Simulation summary

Q: What does DFT-r2SCAN give for the 197Au Mössbauer spectrum of AuSe (space group C2/c)?
A: The quadrupole splitting (QS) at the Au site is -3.42 mm/s, the zz component of the Au electric-field-gradient tensor in its principal axis system is -29.1 ×10²¹ V/m² and the (V<sub>xx</sub> − V<sub>yy</sub>)/V<sub>zz</sub> at the Au site is 0.82.

Q: What does DFT-r2SCAN give for the 193Ir Mössbauer effect in Al3 Au2 Hf1 Ir1 Zr2 (space group Amm2, orthorhombic)?
A: The quadrupole splitting (QS) at the Ir site is -2.06 mm/s, the zz component of the Ir electric-field-gradient tensor in its principal axis system is -13.3 ×10²¹ V/m² and the (V<sub>xx</sub> − V<sub>yy</sub>)/V<sub>zz</sub> at the Ir site is 0.06.

Task: estimate the DFT-r2SCAN result for the 197Au Mössbauer effect in Au2 Pd8 Te1 (space group C2/m, monoclinic).
Answer: quadrupole splitting (QS) at the Au site -0.05 mm/s, zz component of the Au electric-field-gradient tensor in its principal axis system -0.47 ×10²¹ V/m² and (V<sub>xx</sub> − V<sub>yy</sub>)/V<sub>zz</sub> at the Au site 0.47

Task: estimate the DFT-r2SCAN result for the 193Ir Mössbauer effect in Ir1 Pt5 (space group Cmmm, orthorhombic).
Answer: quadrupole splitting (QS) at the Ir site 0.23 mm/s, zz component of the Ir electric-field-gradient tensor in its principal axis system 1.37 ×10²¹ V/m² and (V<sub>xx</sub> − V<sub>yy</sub>)/V<sub>zz</sub> at the Ir site 0.71

Q: What does r2SCAN+rVV10 give for the 197Au Mössbauer effect in Au1 Sb2 Te1 (space group R-3m, rhombohedral)?
A: The quadrupole splitting (QS) at the Au site is 0.67 mm/s, the zz component of the Au electric-field-gradient tensor in its principal axis system is 6.34 ×10²¹ V/m² and the (V<sub>xx</sub> − V<sub>yy</sub>)/V<sub>zz</sub> at the Au site is 0.00.

Task: estimate the DFT-r2SCAN result for the 193Ir Mössbauer effect in Ir1 La2 Sn2 (space group C2/m, monoclinic).
Answer: quadrupole splitting (QS) at the Ir site 2.40 mm/s, zz component of the Ir electric-field-gradient tensor in its principal axis system 15.5 ×10²¹ V/m² and (V<sub>xx</sub> − V<sub>yy</sub>)/V<sub>zz</sub> at the Ir site 0.12

Q: What does DFT-r2SCAN give for the 197Au Mössbauer effect in Al2 Au1 Pt1 Ti2 (space group P-6m2, hexagonal)?
A: The quadrupole splitting (QS) at the Au site is 2.42 mm/s, the zz component of the Au electric-field-gradient tensor in its principal axis system is 22.8 ×10²¹ V/m² and the (V<sub>xx</sub> − V<sub>yy</sub>)/V<sub>zz</sub> at the Au site is 0.00.

Task: estimate the DFT-r2SCAN result for the 193Ir Mössbauer effect in Ba1 Ge2 Ir2 (space group Fddd, orthorhombic).
Answer: quadrupole splitting (QS) at the Ir site -1.68 mm/s, zz component of the Ir electric-field-gradient tensor in its principal axis system -9.97 ×10²¹ V/m² and (V<sub>xx</sub> − V<sub>yy</sub>)/V<sub>zz</sub> at the Ir site 0.77

Q: What does r2SCAN+rVV10 give for the 197Au Mössbauer spectrum of AuSn2Sb (space group R3m)?
A: The quadrupole splitting (QS) at the Au site is 0.31 mm/s, the zz component of the Au electric-field-gradient tensor in its principal axis system is 2.90 ×10²¹ V/m² and the (V<sub>xx</sub> − V<sub>yy</sub>)/V<sub>zz</sub> at the Au site is 0.00.

Task: estimate the DFT-r2SCAN result for the 197Au Mössbauer effect in fischesserite Ag<sub>3</sub>AuSe<sub>2</sub>.
Answer: quadrupole splitting (QS) at the Au site -4.24 mm/s, zz component of the Au electric-field-gradient tensor in its principal axis system -40.0 ×10²¹ V/m² and (V<sub>xx</sub> − V<sub>yy</sub>)/V<sub>zz</sub> at the Au site 0.00

Task: estimate the DFT-r2SCAN result for the 193Ir Mössbauer effect in Ca1 Ge2 Ir1 Zn1 (space group I-4m2, tetragonal).
Answer: quadrupole splitting (QS) at the Ir site -1.15 mm/s, zz component of the Ir electric-field-gradient tensor in its principal axis system -7.49 ×10²¹ V/m² and (V<sub>xx</sub> − V<sub>yy</sub>)/V<sub>zz</sub> at the Ir site 0.00

Q: What does DFT-r2SCAN give for the 193Ir Mössbauer effect in Cu1 Ga1 Ir1 Mg3 Y3 (space group P-6, hexagonal)?
A: The quadrupole splitting (QS) at the Ir site is 4.40 mm/s, the zz component of the Ir electric-field-gradient tensor in its principal axis system is 28.6 ×10²¹ V/m² and the (V<sub>xx</sub> − V<sub>yy</sub>)/V<sub>zz</sub> at the Ir site is 0.00.

Task: estimate the DFT-r2SCAN result for the 193Ir Mössbauer effect in Ba1 Ge1 Ir1 Mg2 (space group P4/mmm, tetragonal).
Answer: quadrupole splitting (QS) at the Ir site -0.71 mm/s, zz component of the Ir electric-field-gradient tensor in its principal axis system -4.62 ×10²¹ V/m² and (V<sub>xx</sub> − V<sub>yy</sub>)/V<sub>zz</sub> at the Ir site 0.00

Task: estimate the DFT-r2SCAN result for the 197Au Mössbauer effect in Au1 Ca3 Zn1 (space group C2/m, monoclinic).
Answer: quadrupole splitting (QS) at the Au site -0.55 mm/s, zz component of the Au electric-field-gradient tensor in its principal axis system -5.15 ×10²¹ V/m² and (V<sub>xx</sub> − V<sub>yy</sub>)/V<sub>zz</sub> at the Au site 0.10

Q: What does DFT-r2SCAN give for the 197Au Mössbauer effect in Au2 Ge2 La3 (space group C2/m, monoclinic)?
A: The quadrupole splitting (QS) at the Au site is 3.87 mm/s, the zz component of the Au electric-field-gradient tensor in its principal axis system is 35.7 ×10²¹ V/m² and the (V<sub>xx</sub> − V<sub>yy</sub>)/V<sub>zz</sub> at the Au site is 0.36.

Q: What does DFT-r2SCAN give for the 193Ir Mössbauer effect in In3 Ir1 Sr3 (space group C2/m, monoclinic)?
A: The quadrupole splitting (QS) at the Ir site is -2.38 mm/s, the zz component of the Ir electric-field-gradient tensor in its principal axis system is -15.4 ×10²¹ V/m² and the (V<sub>xx</sub> − V<sub>yy</sub>)/V<sub>zz</sub> at the Ir site is 0.12.

Q: What does DFT-r2SCAN give for the 193Ir Mössbauer effect in Co2 Ir1 Pa1 (space group P4/mmm, tetragonal)?
A: The quadrupole splitting (QS) at the Ir site is -3.24 mm/s, the zz component of the Ir electric-field-gradient tensor in its principal axis system is -21.0 ×10²¹ V/m² and the (V<sub>xx</sub> − V<sub>yy</sub>)/V<sub>zz</sub> at the Ir site is 0.00.

Task: estimate the DFT-r2SCAN result for the 197Au Mössbauer spectrum of MgPd6Au2 (space group C2/m).
Answer: quadrupole splitting (QS) at the Au site -0.64 mm/s, zz component of the Au electric-field-gradient tensor in its principal axis system -6.07 ×10²¹ V/m² and (V<sub>xx</sub> − V<sub>yy</sub>)/V<sub>zz</sub> at the Au site 0.04

Q: What does DFT-r2SCAN give for the 193Ir Mössbauer effect in Fe3 Ir1 (space group P2/m, monoclinic)?
A: The quadrupole splitting (QS) at the Ir site is -0.95 mm/s, the zz component of the Ir electric-field-gradient tensor in its principal axis system is -6.16 ×10²¹ V/m² and the (V<sub>xx</sub> − V<sub>yy</sub>)/V<sub>zz</sub> at the Ir site is 0.04.

Task: estimate the r2SCAN+rVV10 result for the 197Au Mössbauer effect in Au2 P1 Rb1 S4 (space group I222, orthorhombic).
Answer: quadrupole splitting (QS) at the Au site -4.90 mm/s, zz component of the Au electric-field-gradient tensor in its principal axis system -45.8 ×10²¹ V/m² and (V<sub>xx</sub> − V<sub>yy</sub>)/V<sub>zz</sub> at the Au site 0.23

Task: estimate the DFT-r2SCAN result for the 197Au Mössbauer effect in Au1 Mg6 Pd2 (space group P-3m1, trigonal).
Answer: quadrupole splitting (QS) at the Au site 0.42 mm/s, zz component of the Au electric-field-gradient tensor in its principal axis system 3.93 ×10²¹ V/m² and (V<sub>xx</sub> − V<sub>yy</sub>)/V<sub>zz</sub> at the Au site 0.00

Task: estimate the DFT-r2SCAN result for the 197Au Mössbauer spectrum of K2Au(IO3)5 (space group Cmc21).
Answer: quadrupole splitting (QS) at the Au site 1.66 mm/s, zz component of the Au electric-field-gradient tensor in its principal axis system 15.6 ×10²¹ V/m² and (V<sub>xx</sub> − V<sub>yy</sub>)/V<sub>zz</sub> at the Au site 0.12

Q: What does DFT-r2SCAN give for the 197Au Mössbauer effect in Au2 Ca1 P4 (space group Fddd, orthorhombic)?
A: The quadrupole splitting (QS) at the Au site is -8.14 mm/s, the zz component of the Au electric-field-gradient tensor in its principal axis system is -76.3 ×10²¹ V/m² and the (V<sub>xx</sub> − V<sub>yy</sub>)/V<sub>zz</sub> at the Au site is 0.20.

Q: What does DFT-r2SCAN give for the 197Au Mössbauer effect in Au2 Bi1 Dy5 (space group I4/mcm, tetragonal)?
A: The quadrupole splitting (QS) at the Au site is -1.97 mm/s, the zz component of the Au electric-field-gradient tensor in its principal axis system is -17.4 ×10²¹ V/m² and the (V<sub>xx</sub> − V<sub>yy</sub>)/V<sub>zz</sub> at the Au site is 0.65.

Q: What does r2SCAN+rVV10 give for the 197Au Mössbauer effect in Au1 Sb2 Sr2 (space group C2/m, monoclinic)?
A: The quadrupole splitting (QS) at the Au site is 4.17 mm/s, the zz component of the Au electric-field-gradient tensor in its principal axis system is 39.1 ×10²¹ V/m² and the (V<sub>xx</sub> − V<sub>yy</sub>)/V<sub>zz</sub> at the Au site is 0.19.

Q: What does DFT-r2SCAN give for the 193Ir Mössbauer spectrum of Nb3Rh2Ir (space group P4/mmm)?
A: The quadrupole splitting (QS) at the Ir site is 0.77 mm/s, the zz component of the Ir electric-field-gradient tensor in its principal axis system is 4.99 ×10²¹ V/m² and the (V<sub>xx</sub> − V<sub>yy</sub>)/V<sub>zz</sub> at the Ir site is 0.00.

Q: What does DFT-r2SCAN give for the 197Au Mössbauer effect in Al2 Au2 Ba1 Ca1 (space group P-3m1, trigonal)?
A: The quadrupole splitting (QS) at the Au site is 2.36 mm/s, the zz component of the Au electric-field-gradient tensor in its principal axis system is 22.3 ×10²¹ V/m² and the (V<sub>xx</sub> − V<sub>yy</sub>)/V<sub>zz</sub> at the Au site is 0.00.

Q: What does DFT-r2SCAN give for the 193Ir Mössbauer effect in Co1 Cr1 Ir1 W1 (space group Pmmm, orthorhombic)?
A: The quadrupole splitting (QS) at the Ir site is -0.93 mm/s, the zz component of the Ir electric-field-gradient tensor in its principal axis system is -5.52 ×10²¹ V/m² and the (V<sub>xx</sub> − V<sub>yy</sub>)/V<sub>zz</sub> at the Ir site is 0.77.

Task: estimate the DFT-r2SCAN result for the 197Au Mössbauer spectrum of Sr3Pd8Au (space group R-3m).
Answer: quadrupole splitting (QS) at the Au site -3.60 mm/s, zz component of the Au electric-field-gradient tensor in its principal axis system -33.9 ×10²¹ V/m² and (V<sub>xx</sub> − V<sub>yy</sub>)/V<sub>zz</sub> at the Au site 0.00

Q: What does DFT-r2SCAN give for the 193Ir Mössbauer effect in Ca1 Ir2 Zn4 (space group I4/mmm, tetragonal)?
A: The quadrupole splitting (QS) at the Ir site is -4.98 mm/s, the zz component of the Ir electric-field-gradient tensor in its principal axis system is -32.3 ×10²¹ V/m² and the (V<sub>xx</sub> − V<sub>yy</sub>)/V<sub>zz</sub> at the Ir site is 0.00.

Q: What does DFT-r2SCAN give for the 193Ir Mössbauer effect in Ir1 Pd3 Pt4 (space group I4/mmm, tetragonal)?
A: The quadrupole splitting (QS) at the Ir site is -0.23 mm/s, the zz component of the Ir electric-field-gradient tensor in its principal axis system is -1.48 ×10²¹ V/m² and the (V<sub>xx</sub> − V<sub>yy</sub>)/V<sub>zz</sub> at the Ir site is 0.00.

Q: What does DFT-r2SCAN give for the 193Ir Mössbauer spectrum of V6IrAl (space group Amm2)?
A: The quadrupole splitting (QS) at the Ir site is -0.94 mm/s, the zz component of the Ir electric-field-gradient tensor in its principal axis system is -5.91 ×10²¹ V/m² and the (V<sub>xx</sub> − V<sub>yy</sub>)/V<sub>zz</sub> at the Ir site is 0.46.